Q: What does r²SCAN give for an O atom (bonded to 1 In, 1 Ga and 1 Zn; 2.53 Å from the defect) at an O vacancy (charge 0; the missing O was bonded to 2 Ga and 1 Zn; nearest metals Zn at 1.4 Å, Ga at 1.7 Å, Ga at 2.8 Å, Ga at 3.6 Å and In at 3.7 Å) in low-density a-InGaZnO$_{4}$ (ρ = 5.24 g/cm³) (remark: not checked against measurements; a learned potential made the glass; with the core hole its sign may differ)?
A: The O 1s BE shift (initial state only) vs. mean O BE of the defect-free film is 0.92 eV and the O 1s binding energy shift without final-state effects, relative to the same atom in the absence of the defect is 0.29 eV.